Calculated properties

AlCu(100) surface (space group #12), 3.8 Å film / r²SCAN / average nearest-neighbor distance ⟨d_NN⟩: 2.523 angstrom / distance between the top and bottom atomic planes of the slab: 2.178 angstrom / shortest interatomic distance d_min: 2.500 angstrom
Ga₃AlSb₄(010) surface (space group #8), 4.3 Å film / PBEsol / average nearest-neighbor distance ⟨d_NN⟩: 2.611 angstrom / distance between the top and bottom atomic planes of the slab: 2.826 angstrom / shortest interatomic distance d_min: 2.603 angstrom
rock-salt CsCl(001) surface, 14.2 Å film / PBE / average nearest-neighbor distance ⟨d_NN⟩: 3.497 angstrom / distance between the top and bottom atomic planes of the slab: 10.57 angstrom / shortest interatomic distance d_min: 3.494 angstrom
Heusler VMn2Al (space group Fm-3m), (110) surface, 8.2 Å film / PBE (remark: doubtful) / average nearest-neighbor distance ⟨d_NN⟩: 2.469 angstrom / distance between the top and bottom atomic planes of the slab: 6.496 angstrom / shortest interatomic distance d_min: 2.402 angstrom
ZrTi₂O(100) surface (space group #65), 9.3 Å film / PBE / average nearest-neighbor distance ⟨d_NN⟩: 2.139 angstrom / distance between the top and bottom atomic planes of the slab: 7.270 angstrom / shortest interatomic distance d_min: 2.069 angstrom
2H-CuAlO₂(112̄0) surface, 5.7 Å film / PBEsol / average nearest-neighbor distance ⟨d_NN⟩: 1.817 angstrom / distance between the top and bottom atomic planes of the slab: 4.435 angstrom / shortest interatomic distance d_min: 1.772 angstrom
Pt2GeSi (space group Pmn21), (100) surface, 5.4 Å film / PBEsol / average nearest-neighbor distance ⟨d_NN⟩: 2.404 angstrom / distance between the top and bottom atomic planes of the slab: 3.793 angstrom / shortest interatomic distance d_min: 2.363 angstrom
InGa₄P₃As₂(112̄0) surface (space group #160), 4.0 Å film / PBEsol / average nearest-neighbor distance ⟨d_NN⟩: 2.339 angstrom / distance between the top and bottom atomic planes of the slab: 2.700 angstrom / shortest interatomic distance d_min: 2.284 angstrom
In₃P₂Sb(010) surface (space group #44), 13.1 Å film / PBE / average nearest-neighbor distance ⟨d_NN⟩: 2.618 angstrom / distance between the top and bottom atomic planes of the slab: 11.41 angstrom / shortest interatomic distance d_min: 2.570 angstrom
SrCo₂Ge₂(101) surface (space group #139), 11.2 Å film / PBEsol / average nearest-neighbor distance ⟨d_NN⟩: 2.402 angstrom / distance between the top and bottom atomic planes of the slab: 10.34 angstrom / shortest interatomic distance d_min: 2.176 angstrom
In3Ga3S2Se4 (space group Cm), sheet, 2 layers / r²SCAN+D3(BJ) / average nearest-neighbor distance ⟨d_NN⟩: 2.472 angstrom / z_max − z_min of the atomic positions: 13.73 angstrom / average interlayer distance d: 8.261 angstrom
TiSi, (010) film, about 10 Å thick, with Zr for the outermost Ti / LDA / average nearest-neighbor distance ⟨d_NN⟩: 2.612 angstrom / z_max − z_min of the atomic positions: 8.822 angstrom / minimum distance d_min from a substitution site to any atom in the rest of the slab: 2.628 angstrom